DFT results

According to r2SCAN, tetragonal Nd2MoO6 (space group I41/acd) has an average on-site IFC (Nd) of 216 N/m, an average on-site IFC (Mo) of 874 N/m and an average on-site IFC (O) of 217 N/m.
According to r²SCAN+U, CrNbO4 (space group C2/m) has an average on-site IFC (Cr) of 365 N/m, an average on-site IFC (Nb) of 567 N/m and an average on-site IFC (O) of 247 N/m.
At the r²SCAN+rVV10 level, LaY3Se6 (space group P21/m) shows an average on-site IFC (La) of 103 N/m, an average on-site IFC (Y) of 120 N/m and an average on-site IFC (Se) of 98 N/m.
At the r²SCAN+rVV10 level, WO(P2O7) (space group C2/m) shows an average on-site IFC (W) of 840 N/m, an average on-site IFC (P) of 996 N/m and an average on-site IFC (O) of 388 N/m.